We ran LAK ΔSCF on r²SCAN geometries on an O atom (bonded to 2 Hf at 2.03 to 2.12 Å and 1 Zr at 2.21 Å; 4.6 Å into the orthorhombic Hf0.5Zr0.5O2 from the electrode's outer plane that the polarization points towards) in a stack of orthorhombic Hf0.5Zr0.5O2 MIM structure (W(001) electrodes, O excess of 6.0 atoms/nm²) (remark: atoms' shifts narrowly missed their lab check; one small model of the interface; the stack has a lower, rebuilt form; the shift's zero is unsure by a few tenths of an eV) and found that its O 1s core-level shift relative to the mean binding energy in orthorhombic Hf0.5Zr0.5O2 3 to 5.5 Å from the metal is -0.25 eV.
When an O atom (neighbours Zn at 1.99 Å (which has 4 O), In at 2.14 Å (5 O), In at 2.30 Å (5 O), In at 2.39 Å (4 O); 2.97 Å from the defect) at an O vacancy (charge 0; the missing O was bonded to 3 In and 1 Zn; nearest metals Zn at 1.5 Å, In at 2.0 Å, In at 2.4 Å, In at 2.7 Å and In at 3.4 Å) in amorphous 3:1:2 indium-gallium-zinc oxide is calculated with LAK ΔSCF on r²SCAN geometries (remark: not checked against measurements; a learned potential made the glass; includes a lasting rearrangement of the glass), the XPS chemical shift ΔEb of the O 1s level relative to its mean in the defect-free film is -0.51 eV.
When an O atom (in C6H17N2OZr; bonded to H and Zr; accepting an H bond from O) of the adsorbed product of the step O-Zr(NEtMe)3* + H2O → O-Zr(NEtMe)2(OH)* + HNEtMe (earlier: Zr(NEtMe)4 binds at O-H and loses NEtMe as HNEtMe) on α-cristobalite SiO2(101) with 4.9 single silanols per nm² (coverage 0.61 per nm²) is calculated with HSE06 ΔSCF on r²SCAN+rVV10 geometries (remark: not checked against measurements; the product may have lower forms), the shift in O 1s core ionisation energy relative to oxygen attached to 2 H in H2O gas is -2.93 eV.
We ran LAK ΔSCF on r²SCAN geometries on an O atom (bonded to 2 Ta at 2.16 to 2.23 Å and 2 Hf at 2.22 to 2.31 Å; 1.8 Å from the defect's centre; 1.9 Å into the amorphous HfO2 from the electrode's outer plane) at an O vacancy (2.0 Å into the amorphous HfO2 from the electrode's outer plane) in a stack of amorphous HfO2 between TaN(001) electrodes with 4.8 more O per nm² (remark: atoms' shifts narrowly missed their lab check; one small model of the interface; the stack has a lower, rebuilt form; includes a wider rearrangement of the stack; atoms move off their sites; a lower structure may be missing; the shift's zero is unsure by a few tenths of an eV) and found that its O 1s core-level shift relative to the mean binding energy 3 to 5.5 Å from the metal in defect-free amorphous HfO2 is -0.38 eV.
When an O atom (bonded to 2 Ge at 1.74 to 1.77 Å with an angle of 118°; 4.0 Å into the amorphous GeO2 from the interface) in a stack of GeO2 on (001) germanium is calculated with r²SCAN ΔSCF on HSE06 geometries (remark: atoms' shifts narrowly missed their lab check; one small model of the interface), the ΔEB(O 1s) referenced to the average line position inside the a-GeO2 layer is -0.14 eV.
When N on O's site in HfSiO4 in I41/amd (charge -1, atom: O with 1 Si at 1.64 Å and 2 Hf at 2.06 to 2.30 Å, 2.5 Å from the defect) is calculated with HSE06 ΔSCF on r²SCAN geometries (remark: such values missed their lab check), the O 1s core-level shift relative to the perfect crystal is -0.73 eV.
We ran HSE06 ΔSCF on an O atom (bonded to 3 Al at 1.74 to 1.85 Å; 2.4 Å from the defect's centre; 3.0 Å into the amorphous Al2O3 from the interface) at an O vacancy (charge 0; 1.9 Å into the amorphous Al2O3 from the interface) in a stack of amorphous HfO2 on amorphous Al2O3 (remark: atoms' shifts narrowly missed their lab check; one small model of the interface) and found that its XPS binding-energy shift of O 1s from the same atom's defect-free value is 0.26 eV.
We ran PBEsol ΔSCF on HSE06 geometries on an O atom (bonded to 1 Si at 1.65 Å and 1 Al at 1.93 Å with an angle of 124°; 0.9 Å into the amorphous Al2O3 from the interface at the Si face (0001) of 4H-SiC) in a stack of Al2O3 on 4H-SiC(0001) (remark: atoms' shifts narrowly missed their lab check; one small model of the interface) and found that its ΔEB(O 1s) referenced to the average line position inside the a-Al2O3 layer is -1.43 eV, its initial-state ΔBE(O 1s) vs. mean line in the a-Al2O3 interior is -0.80 eV and its electronic relaxation contribution to the O 1s BE shift from the average over interior oxygen atoms of the amorphous Al2O3 is -0.63 eV.
We ran PBEsol ΔSCF on r²SCAN+rVV10 geometries on an O atom (in C2H5O2; bonded to C, and to Si of the surface) of reacted acetic acid (turned into C2H5O2 (with H from the slab, on Si)) on Si(110), with one H on each top Si atom (coverage 0.80 per nm²) (remark: not checked against measurements; other products may be lower) and found that its O 1s core-level shift with respect to C-bound O in gaseous AcOH is -1.91 eV.
When an O atom (bonded to 2 Si at 1.61 to 1.62 Å with an angle of 137°; 5.6 Å into the amorphous SiO2 from the interface at the C face (000-1) of 4H-SiC) in a stack of SiO2 on 4H-SiC(0001) and (000-1) (model 2) is calculated with PBEsol ΔSCF on HSE06 geometries (remark: atoms' shifts narrowly missed their lab check; one small model of the interface), the ΔEB(O 1s) referenced to the average line position inside the a-SiO2 layer is -0.05 eV, the initial-state ΔBE(O 1s) vs. mean line in the a-SiO2 interior is -0.01 eV and the electronic relaxation contribution to the O 1s BE shift from the average over interior oxygen atoms of the amorphous SiO2 is -0.04 eV.
We ran LAK ΔSCF on r²SCAN geometries on an O atom (neighbours Ga at 1.81 Å (which has 4 O), Ga at 1.85 Å (4 O), Zn at 1.95 Å (4 O)) in amorphous InGaZnO4 generated with a cooling rate of 3 K/ps (no defects, quench #4) (remark: not checked against measurements; a learned potential made the glass) and found that its XPS chemical shift ΔEb of the O 1s level relative to its mean in the defect-free film is -0.11 eV.
We ran HSE06 ΔSCF on an O atom (bonded to 1 H at 0.96 Å and 1 Si at 1.60 Å with an angle of 121°; 7.5 Å into the amorphous SiO2 from the interface) in a stack of SiO2 on (001) silicon (model 4) (remark: atoms' shifts narrowly missed their lab check; one small model of the interface) and found that its ΔEB(O 1s) referenced to the average line position inside the a-SiO2 layer is 0.05 eV.